Formula & Space group & Case & Functional & Remark & Result \\
\hline
uranium tungsten boride (UWB₄) & Cmmm, No. 65 & +1% biaxial strain in the (001) plane & r2SCAN meta-GGA & doubtful & atomic volume 10.7 Å³/atom \\
Cd₃Mg₃Se₂Te₄ & P3m1, No. 156 & - & r2SCAN meta-GGA & - & formation energy from the elements -0.91 eV atom⁻¹ \\
Ta-W-Mo compound TaW₆Mo & P4/mmm, No. 123 & - & optB88-vdW+SOC & - & D(E) averaged from about 0.2 eV below to about 0.2 eV above E_F 0.391 states/eV per atom \\
molybdenum iridium oxide (Mo₂IrO₆) & P3̄m1, No. 164 & at 5 GPa & r2SCAN meta-GGA & not the ground state & D(E) averaged from about 0.2 eV below to about 0.2 eV above E_F 0.163 states/eV per atom; near-E_F spin polarization -12.68 %; largest atomic spin magnetic moment 1.395 μ_B \\
hafnium aluminum gallium nitride (Hf₆AlGa₂N₃) & C2/m, No. 12 & - & GGA-PBEsol & - & atomic volume 15.2 Å³/atom \\
TaV4Mo & Cmmm & - & GGA-PBEsol & - & atomic volume 14.2 Å³/atom \\
Y4HfPt5 & P4/mmm & - & MACE-MPA-0 (machine-learned potential) & - & atomic volume 20.8 Å³/atom \\
strontium zinc silicide (Sr₃Zn₄Si₂) & C2/m, No. 12 & at 1.5 GPa & r2SCAN meta-GGA & - & maximum distance from Si to its first-shell neighbors 2.481 Å; volumetric change -3.018 % \\